Relaxed structures from a DFT study of ZrCl4 adsorbed on α-cristobalite SiO2(101) with 4.9 Si-H per nm²

They can include metastable forms and reference structures, such as a clean host or a free molecule. Learned potentials proposed many of the starting structures, and made any amorphous part.

A slab (Cl4H16O56Si32Zr), relaxed in r2SCAN+rVV10 with the first 40 atoms held:
109
Lattice="12.8567 0 0 -2.0524 12.6918 0 0 0 29" pbc="T T F"
H 7.08 2.814 5
H 3.353 5.987 5
H -0.375 9.16 5
H 8.755 12.333 5
H 1.73 0.184 5.474
H 10.859 3.357 5.474
H 7.132 6.53 5.474
H 3.405 9.703 5.474
O 5.86 1.102 6.332
O 2.133 4.275 6.332
O 11.262 7.448 6.332
O 7.535 10.621 6.332
Si 6.589 2.542 6.355
Si 2.862 5.715 6.355
Si -0.866 8.888 6.355
Si 8.264 12.061 6.355
Si 2.254 0.294 6.843
O 9.267 0.518 6.773
Si 11.383 3.467 6.843
O 5.539 3.691 6.773
Si 7.656 6.64 6.843
O 1.812 6.864 6.773
Si 3.929 9.813 6.843
O 10.941 10.037 6.773
O 0 2.816 6.898
O 9.129 5.989 6.898
O 5.402 9.162 6.898
O 1.675 12.335 6.898
Si 5.232 0.017 7.345
O 2.383 1.84 7.29
Si 1.505 3.19 7.345
O 11.512 5.013 7.29
Si 10.634 6.363 7.345
O 7.785 8.186 7.29
Si 6.907 9.536 7.345
O 4.058 11.358 7.29
O 7.806 2.577 7.414
O 4.078 5.75 7.414
O 0.351 8.923 7.414
O 9.48 12.096 7.414
Si 9.104 1.719 7.845
Si 5.376 4.891 7.844
Si 10.777 11.239 7.843
O 10.408 2.675 7.864
O 6.68 5.846 7.865
Si 1.648 8.062 7.851
O 2.952 9.015 7.867
O -0.775 12.192 7.864
O 5.28 0.66 8.826
O 1.546 3.817 8.832
O 10.656 7.006 8.826
O 6.945 10.172 8.831
O 8.904 1.132 9.332
O 5.168 4.291 9.325
O 10.565 10.65 9.327
O 1.457 7.465 9.351
Si 4.696 0.407 10.308
Si 0.998 3.591 10.329
Si 10.106 6.762 10.32
O 5.613 8.486 10.31
Si 6.371 9.914 10.316
O 1.851 11.691 10.284
O 0.176 2.202 10.377
O 9.377 5.324 10.367
O 3.678 1.589 10.71
O 0.028 4.831 10.705
O 9.076 7.928 10.737
O 5.335 11.084 10.713
Si 9.502 1.3 10.824
Si 5.791 4.463 10.806
Si 2.08 7.696 10.825
Si -1.689 10.841 10.815
O 10.969 0.631 10.916
O 7.263 3.804 10.874
O -0.227 10.16 10.897
O 3.527 7.012 10.971
O 9.663 2.856 11.238
O 5.944 6.024 11.194
O 2.2 9.259 11.18
O -1.519 12.404 11.198
Si 1.277 10.586 11.317
O 5.885 0.405 11.402
Si 12.473 1.039 11.36
O 2.202 3.605 11.397
Si 8.76 4.194 11.353
O 11.345 6.827 11.358
Si 5.067 7.372 11.352
O 7.562 9.94 11.407
O 8.499 0.549 11.839
Si 3.513 2.756 11.83
O 4.816 3.716 11.848
Si -0.217 5.983 11.806
Si 8.891 9.115 11.835
O 10.168 10.109 11.844
Si 5.158 12.261 11.82
O 1.088 6.987 11.936
H 8.775 4.684 12.739
H 5.19 7.862 12.728
H 1.331 11.099 12.692
H 12.52 1.504 12.753
H -0.416 5.407 13.142
H 3.33 2.188 13.167
H 8.719 8.566 13.182
H 4.984 11.706 13.165
Cl 2.454 5.274 14.247
Cl -0.675 8.306 14.184
Cl 3.061 9.031 14.311
Zr 1.456 7.378 14.617
Cl 1.308 7.277 16.929

A slab (Cl4H16O56Si32Zr), relaxed in r2SCAN+rVV10 with the first 40 atoms held:
109
Lattice="12.8567 0 0 -2.0524 12.6918 0 0 0 29" pbc="T T F"
H 7.08 2.814 5
H 3.353 5.987 5
H -0.375 9.16 5
H 8.755 12.333 5
H 1.73 0.184 5.474
H 10.859 3.357 5.474
H 7.132 6.53 5.474
H 3.405 9.703 5.474
O 5.86 1.102 6.332
O 2.133 4.275 6.332
O 11.262 7.448 6.332
O 7.535 10.621 6.332
Si 6.589 2.542 6.355
Si 2.862 5.715 6.355
Si -0.866 8.888 6.355
Si 8.264 12.061 6.355
Si 2.254 0.294 6.843
O 9.267 0.518 6.773
Si 11.383 3.467 6.843
O 5.539 3.691 6.773
Si 7.656 6.64 6.843
O 1.812 6.864 6.773
Si 3.929 9.813 6.843
O 10.941 10.037 6.773
O 0 2.816 6.898
O 9.129 5.989 6.898
O 5.402 9.162 6.898
O 1.675 12.335 6.898
Si 5.232 0.017 7.345
O 2.383 1.84 7.29
Si 1.505 3.19 7.345
O 11.512 5.013 7.29
Si 10.634 6.363 7.345
O 7.785 8.186 7.29
Si 6.907 9.536 7.345
O 4.058 11.358 7.29
O 7.806 2.577 7.414
O 4.078 5.75 7.414
O 0.351 8.923 7.414
O 9.48 12.096 7.414
Si 9.104 1.719 7.844
Si 5.376 4.891 7.844
Si 1.65 8.065 7.844
Si 10.778 11.238 7.844
O 10.408 2.674 7.865
O 6.68 5.846 7.865
O 2.953 9.019 7.865
O -0.774 12.191 7.865
O 5.263 0.646 8.834
O 1.545 3.815 8.834
O 10.663 6.993 8.833
O 6.94 10.163 8.835
O 8.902 1.126 9.329
O 5.172 4.293 9.327
O 1.451 7.472 9.333
O 10.568 10.646 9.328
Si 4.695 0.382 10.32
O 0.209 2.136 10.335
Si 0.977 3.558 10.32
O 9.346 5.299 10.33
Si 10.098 6.729 10.319
O 5.612 8.47 10.321
Si 6.371 9.898 10.32
O 1.882 11.647 10.318
O 3.662 1.552 10.73
O -0.048 4.744 10.705
O 9.063 7.897 10.728
O 5.335 11.067 10.725
Si 9.505 1.288 10.82
Si 5.78 4.456 10.815
Si 2.055 7.645 10.821
Si -1.684 10.81 10.817
O 10.971 0.619 10.908
O 7.246 3.786 10.9
O 3.517 6.975 10.93
O -0.22 10.136 10.895
O 9.657 2.844 11.237
O 5.933 6.012 11.221
O 2.188 9.199 11.243
O -1.526 12.366 11.23
Si 12.48 1.014 11.346
Si 8.752 4.182 11.344
Si 5.038 7.355 11.346
Si 1.284 10.541 11.34
O 5.895 0.404 11.402
O 2.174 3.586 11.404
O 11.306 6.764 11.393
O 7.568 9.923 11.406
O 8.509 0.532 11.838
Si 3.49 2.738 11.828
O 4.788 3.705 11.841
Si -0.238 5.914 11.812
Si 8.889 9.082 11.827
O 10.18 10.058 11.841
Si 5.163 12.252 11.823
O 1.06 6.892 11.855
H 12.525 1.516 12.728
H 8.791 4.69 12.723
H 5.113 7.854 12.725
H 1.316 11.061 12.714
H -0.426 5.34 13.147
H 3.309 2.192 13.176
H 8.715 8.534 13.175
H 4.987 11.707 13.172
Cl -0.464 8.309 14.428
Cl 2.423 5.567 14.581
Cl 3.212 9.292 14.57
Zr 1.653 7.683 15.186
Cl 1.541 7.702 17.501

A slab (Cl4H16O56Si32Zr), relaxed in r2SCAN+rVV10 with the first 40 atoms held:
109
Lattice="12.8567 0 0 -2.0524 12.6918 0 0 0 29" pbc="T T F"
H 7.08 2.814 5
H 3.353 5.987 5
H -0.375 9.16 5
H 8.755 12.333 5
H 1.73 0.184 5.474
H 10.859 3.357 5.474
H 7.132 6.53 5.474
H 3.405 9.703 5.474
O 5.86 1.102 6.332
O 2.133 4.275 6.332
O 11.262 7.448 6.332
O 7.535 10.621 6.332
Si 6.589 2.542 6.355
Si 2.862 5.715 6.355
Si -0.866 8.888 6.355
Si 8.264 12.061 6.355
Si 2.254 0.294 6.843
O 9.267 0.518 6.773
Si 11.383 3.467 6.843
O 5.539 3.691 6.773
Si 7.656 6.64 6.843
O 1.812 6.864 6.773
Si 3.929 9.813 6.843
O 10.941 10.037 6.773
O 0 2.816 6.898
O 9.129 5.989 6.898
O 5.402 9.162 6.898
O 1.675 12.335 6.898
Si 5.232 0.017 7.345
O 2.383 1.84 7.29
Si 1.505 3.19 7.345
O 11.512 5.013 7.29
Si 10.634 6.363 7.345
O 7.785 8.186 7.29
Si 6.907 9.536 7.345
O 4.058 11.358 7.29
O 7.806 2.577 7.414
O 4.078 5.75 7.414
O 0.351 8.923 7.414
O 9.48 12.096 7.414
Si 9.105 1.719 7.845
Si 5.377 4.892 7.844
Si 1.649 8.064 7.844
Si 10.778 11.239 7.842
O 10.408 2.674 7.865
O 6.68 5.846 7.864
O 2.951 9.021 7.866
O -0.773 12.19 7.865
O 5.259 0.631 8.842
O 1.537 3.819 8.834
O 10.668 6.992 8.834
O 6.941 10.165 8.835
O 8.907 1.123 9.329
O 5.177 4.294 9.328
O 1.45 7.463 9.327
O 10.564 10.649 9.326
Si 4.711 0.376 10.336
O 0.248 2.101 10.325
Si 0.981 3.541 10.322
O 9.363 5.283 10.322
Si 10.111 6.715 10.322
O 5.62 8.46 10.311
Si 6.375 9.889 10.32
O 1.903 11.635 10.363
O 3.671 1.538 10.746
O -0.073 4.69 10.738
O 9.069 7.875 10.737
O 5.338 11.054 10.735
Si 9.522 1.28 10.816
Si 5.793 4.454 10.814
Si 2.061 7.602 10.816
Si -1.684 10.799 10.813
O 10.99 0.612 10.894
O 7.258 3.78 10.891
O 3.532 6.949 10.896
O -0.217 10.121 10.868
O 9.669 2.833 11.239
O 5.948 6.009 11.227
O 2.193 9.161 11.24
O -1.514 12.346 11.249
Si 12.498 1 11.346
Si 8.765 4.173 11.339
Si 5.041 7.346 11.336
Si 1.287 10.491 11.317
O 5.919 0.405 11.407
O 2.189 3.585 11.395
O 11.319 6.745 11.396
O 7.574 9.907 11.404
O 8.535 0.516 11.836
Si 3.502 2.738 11.831
O 4.803 3.7 11.839
Si -0.233 5.885 11.828
O 1.081 6.83 11.833
Si 8.893 9.065 11.828
O 10.182 10.043 11.832
Si 5.183 12.246 11.83
H 12.534 1.514 12.723
H 8.8 4.685 12.717
H 5.087 7.857 12.713
H 1.3 10.985 12.715
H 3.317 2.207 13.183
H -0.42 5.349 13.179
H 8.72 8.527 13.18
H 5.008 11.711 13.182
Cl -0.535 8.868 14.113
Cl 3.231 9.652 14.646
Cl 0.537 12.499 15.047
Zr 1.032 10.221 15.183
Cl 0.822 9.703 17.434

A slab (Cl4H16O56Si32Zr), relaxed in r2SCAN+rVV10 with the first 40 atoms held:
109
Lattice="12.8567 0 0 -2.0524 12.6918 0 0 0 29" pbc="T T F"
H 7.08 2.814 5
H 3.353 5.987 5
H -0.375 9.16 5
H 8.755 12.333 5
H 1.73 0.184 5.474
H 10.859 3.357 5.474
H 7.132 6.53 5.474
H 3.405 9.703 5.474
O 5.86 1.102 6.332
O 2.133 4.275 6.332
O 11.262 7.448 6.332
O 7.535 10.621 6.332
Si 6.589 2.542 6.355
Si 2.862 5.715 6.355
Si -0.866 8.888 6.355
Si 8.264 12.061 6.355
Si 2.254 0.294 6.843
O 9.267 0.518 6.773
Si 11.383 3.467 6.843
O 5.539 3.691 6.773
Si 7.656 6.64 6.843
O 1.812 6.864 6.773
Si 3.929 9.813 6.843
O 10.941 10.037 6.773
O 0 2.816 6.898
O 9.129 5.989 6.898
O 5.402 9.162 6.898
O 1.675 12.335 6.898
Si 5.232 0.017 7.345
O 2.383 1.84 7.29
Si 1.505 3.19 7.345
O 11.512 5.013 7.29
Si 10.634 6.363 7.345
O 7.785 8.186 7.29
Si 6.907 9.536 7.345
O 4.058 11.358 7.29
O 7.806 2.577 7.414
O 4.078 5.75 7.414
O 0.351 8.923 7.414
O 9.48 12.096 7.414
Si 9.104 1.719 7.845
Si 5.376 4.891 7.844
Si 1.648 8.066 7.842
Si 10.779 11.238 7.845
O 10.408 2.673 7.865
O 6.679 5.848 7.866
O 2.955 9.017 7.866
O -0.774 12.193 7.864
O 5.265 0.645 8.834
O 1.54 3.819 8.834
O 10.668 6.991 8.835
O 6.932 10.148 8.843
O 8.905 1.122 9.328
O 5.175 4.293 9.328
O 1.433 7.475 9.325
O 10.583 10.643 9.329
Si 4.71 0.362 10.322
O 0.235 2.107 10.32
Si 0.984 3.539 10.322
O 9.352 5.284 10.312
Si 10.105 6.713 10.32
Si 6.387 9.889 10.338
O 1.927 11.613 10.32
O 5.637 8.454 10.366
O 3.652 1.507 10.739
O -0.059 4.698 10.74
O 9.067 7.877 10.736
Si 9.52 1.279 10.815
Si 5.788 4.424 10.817
Si 2.044 7.623 10.812
Si -1.658 10.797 10.816
O 5.346 11.049 10.75
O 10.986 0.607 10.891
O 7.261 3.774 10.889
O 3.511 6.944 10.862
O -0.19 10.129 10.892
O 9.674 2.834 11.234
O 2.215 9.168 11.25
O -1.512 12.35 11.241
Si 12.494 0.998 11.339
Si 8.767 4.172 11.336
O 5.918 5.981 11.253
Si 5.013 7.313 11.318
Si 1.318 10.515 11.344
O 5.918 0.406 11.395
O 2.192 3.567 11.395
O 11.304 6.732 11.404
O 7.597 9.921 11.408
O 8.531 0.522 11.838
Si 3.495 2.704 11.828
O 4.811 3.644 11.83
Si -0.234 5.889 11.829
O 1.055 6.865 11.832
Si 8.913 9.07 11.83
O 10.213 10.031 11.836
Si 5.178 12.252 11.832
H 12.529 1.512 12.716
H 8.804 4.686 12.712
H 5.015 7.809 12.715
H 1.354 11.032 12.72
H 3.307 2.169 13.18
H -0.408 5.352 13.182
H 8.74 8.535 13.182
H 4.995 11.725 13.186
Cl 3.204 5.647 14.095
Cl 6.906 6.632 14.739
Cl 4.047 9.354 14.944
Zr 4.662 7.112 15.171
Cl 4.391 6.656 17.428
